DFT results

Formula, System, Functional, Remark, ΔE_ads relative to the clean surface (positive = weaker adsorption) [eV]
MoO2(acac)2 adsorbed on Mo(110) precovered with 3.4 C2H5 per nm², "1.75 nm² cell, acac: acetylacetonate", optB88-vdW//rev-vdW-DF2, the same calculation in rev-vdW-DF2 missed its lab check on clean surfaces; an adsorbed state may be short-lived, 0.77